1. Mn4Al11 in P-1, (001) surface: r²SCAN surface energy σ 1.4 J m⁻²
2. Mg4Se3S in R3m, (11-23) surface: r²SCAN+rVV10 surface energy σ 0.8 J m⁻²
3. InLaCa(0001) surface in #194: r²SCAN surface energy σ 0.8 J m⁻²
4. SnRhS(111̄) surface in #14: r²SCAN (remark: may be polar) surface energy σ 1.1 J m⁻²
5. Sn₁₅HfH₆₄(101) surface in #1: r²SCAN+rVV10 surface energy σ 0.1 J m⁻²
6. Zr2RuAl3 in P63/mmc, (10-10) surface: r²SCAN surface energy σ 1.7 J m⁻²
7. Nb6PdPt in Pm-3, (210) surface: r²SCAN surface energy σ 2.5 J m⁻²
8. Ta4NiAl in P4/mcc, (332) surface, no spin: r²SCAN surface energy σ 2.8 J m⁻²